Calculated properties

tetragonal Al2Pd3Zn in P4/mmm was studied in LDA (VWN), where its density of states within about 0.2 eV of the Fermi energy equals 0.342 states/eV per atom.
Experimentally, PbTe (Fm-3m) has a = 6.46 Å (single crystal, 300 K) and a density of 8.16 g/cm³ (altaite, 293 K). rock-salt PbTe was studied in DFT-r2SCAN, where its a-axis lattice constant equals 6.535 angstrom, its ρ equals 7.969 g/cc, its mean nearest-neighbour distance equals 3.267 angstrom, its distance from lead to the closest atom in its first coordination shell equals 3.267 angstrom and its longest Pb–X distance (X = first-shell neighbor) equals 3.267 angstrom.
cubic FeGaGe in F-43m was studied in SevenNet-l3i5 (machine-learned potential), where its Hill-averaged shear modulus GH equals 6.41 GPa, its VRH-averaged elastic modulus E equals 18.70 GPa, its C11 equals 78.93 GPa, its C12 equals 72.09 GPa, its C44 equals 9.75 GPa and its νH equals 0.458.
Within HSEsol, triclinic Fe2AsPTe2 in P-1 is found to have a B0 of 139 GPa.
monoclinic Al3BN2P2 in Cm was studied in DFT-r2SCAN, where its formation energy equals -0.80 eV atom⁻¹.
trigonal ordered Cd0.5Zn0.5S in P3m1 (-1% isotropic strain within the (0001) plane) was studied in DFT-r2SCAN, where its mean atomic volume equals 22.1 Å^3/atom.
trigonal Si3C in P-3m1 was studied in TM, where its theoretical bandgap energy equals 0.00 eV.
Ga3AlN3P in R3m was studied in MACE-MPA-0 (machine-learned potential) (remark: without LO-TO splitting), where its highest optical phonon frequency at Γ equals 499 cm^-1.
Within DFT-r2SCAN, rhombohedral ZrRuSi2 in R-3m (with the lattice vectors of ZrCoSi2) is found to have a bulk resistivity × MFP, basal plane of 11.30 10⁻¹⁶ Ω m² and a ρ0λ along c of 19.77 10⁻¹⁶ Ω m².
half-Heusler TiPdGe (-0.75% isotropic strain within the (110) plane) was studied in DFT-r2SCAN, where its lowest Γ-point phonon frequency excluding acoustic modes (imaginary reported as negative) equals 206.5 cm^-1.
monoclinic La3N2S in C2/m was studied in r2SCAN+SOC, where its density of states within about 0.4 eV of the Fermi energy equals 0.252 states/eV per atom.
Within DFT (LDA), monoclinic NaLiLaYTe4 in P2/m is found to have a formation energy of -1.34 eV atom⁻¹.
Within DFT-r2SCAN, Co4Ga3Ge in P4/mmm (remark: without LO-TO splitting) is found to have a highest optical phonon frequency at Γ of 252 cm^-1.
tetragonal ordered In0.5Al0.5P in P-4m2 was studied in DFT-HSE06, where its lowest Γ-point phonon frequency excluding acoustic modes (imaginary reported as negative) equals 65.52 cm^-1.
CaWO4 in P2/c (-0.8% biaxial strain in the (100) plane) was studied in DFT-HSE06, where its theoretical bandgap energy equals 4.97 eV.
Within DFT-r2SCAN, Ta8Au in I4/mmm (remark: without LO-TO splitting) is found to have a highest optical phonon frequency at Γ of 182 cm^-1.
Within DFT (LDA), cubic AlLaAgIn in F-43m (remark: without LO-TO splitting) is found to have a highest optical phonon frequency at Γ of 160 cm^-1.
Within DFT-PBEsol, trigonal Li2GaO2F in P-3m1 is found to have a CBM effective mass of 0.49 m₀.
tetragonal BaYNO in P4/mmm was studied in MACE-MPA-0 (machine-learned potential) (remark: without LO-TO splitting), where its highest optical phonon frequency at Γ equals 342 cm^-1.
Within r2SCAN+rVV10, orthorhombic RhNiMgIn in Pmmm is found to have a density of states within about 0.4 eV of the Fermi energy of 0.345 states/eV per atom.
Within vdW-DF2, monoclinic CaY2S3O in Cm is found to have a hole effective mass (harmonic mean over directions) of 1.071 m₀.
Cu2PtIn in I4/mmm was studied in DFT (LDA), where its mean atomic volume equals 14.0 Å^3/atom.
ZrTaW8 in P-1 was studied in EAM (force field), where its lowest Γ-point phonon frequency excluding acoustic modes (imaginary reported as negative) equals 105.3 cm^-1.
Within DFT-r2SCAN, Sc3Y2N5 in Immm is found to have a B0 of 191 GPa.